{"compound": "PdAsSe4", "space_group": "P2/m", "method": "r2SCAN+rVV10", "G-modulus [GPa]": 21.6, "E-modulus [GPa]": 55.2, "Poisson ratio (ν)": 0.28, "mass per unit volume [g/cm^3]": 6.24, "bulk modulus (K) [GPa]": 34.8, "universal elastic anisotropy (A_U)": 2.7}
{"compound": "SnCdP14", "space_group": "Pnma", "method": "DFT (r2SCAN)", "G-modulus [GPa]": 16.9, "E-modulus [GPa]": 41.6, "Poisson ratio (ν)": 0.23, "mass per unit volume [g/cm^3]": 3.06, "bulk modulus (K) [GPa]": 18.7, "universal elastic anisotropy (A_U)": 4.3}
{"compound": "ZrMg6Sc", "space_group": "P4/mmm", "method": "DFT (r2SCAN)", "G-modulus [GPa]": 28.9, "E-modulus [GPa]": 72.8, "Poisson ratio (ν)": 0.26, "mass per unit volume [g/cm^3]": 2.60, "bulk modulus (K) [GPa]": 50.1, "universal elastic anisotropy (A_U)": 2.8}
{"compound": "Mo2Ta6Ti", "space_group": "C2/m", "method": "DFT (r2SCAN)", "G-modulus [GPa]": 70.4, "E-modulus [GPa]": 189, "Poisson ratio (ν)": 0.34, "mass per unit volume [g/cm^3]": 14.1, "bulk modulus (K) [GPa]": 199, "universal elastic anisotropy (A_U)": 0.23}